First-principles data

We ran GGA-PBEsol on cesium silver indium chloride double perovskite and found that its computed band gap is 0.79 eV.